First-principles data

According to HSE06 on r2SCAN geometries, a Zn atom (neighbours O at 1.92, 1.97 and 1.98 Å; nearest metal Zn at 2.82 Å; 2.09 Å from the defect) at an O vacancy (charge +1; the missing O was bonded to 1 In, 1 Ga and 2 Zn; nearest metals Ga at 1.6 Å, Zn at 2.1 Å, In at 2.3 Å, Zn at 2.7 Å and Ga at 3.4 Å) in a-InGaZnO4 cooled at a rate of 270 × 10¹² K/s (remark: a learned potential made the glass; the structure isn't a minimum in HSE06; this form is never the stable one in HSE06) has a net s spin on the atom (in its PAW sphere) of 0.025 electrons, a net p spin on the atom (in its PAW sphere) of 0.036 electrons and a net d spin on the atom (in its PAW sphere) of 0.008 electrons.